manganese(III) oxide hydroxide (#31)
functional: r2SCAN+rVV10
magnetization M: 0.00 Bohr magnetons per atom

Sc2Ni (#140)
functional: r2SCAN meta-GGA
average volume per atom: 19.0 A^3/atom

VMnCo3Sn (#12)
functional: r2SCAN meta-GGA
crystallographic density D_x: 8.51 g/cm^3
energy relative to competing phases: -17 meV per atom
atomization energy per atom: 4.38 eV atom⁻¹
electronic density of states at the Fermi level N(E_F): 0.31 per eV per atom

NiBi6Br (#8)
functional: r2SCAN+rVV10
magnetization M: 0.00 Bohr magnetons per atom

K2W4O13 (P6)
functional: HSE06 hybrid DFT
calculated lowest direct bandgap: 4.06 eV

rhombohedral moly disulfide
functional: HSE06 hybrid DFT
assured valence-band density of states effective mass at the HSE06 level: 0.61 m_0
in-plane averaged m_h* at the HSE06 level: 0.54 m_0

Ba3In2N4 (#15)
functional: HSE06 hybrid DFT
calculated lowest direct bandgap: 2.04 eV

Ba6PdPt (#149)
functional: r2SCAN meta-GGA
magnetization M: 0.00 Bohr magnetons per atom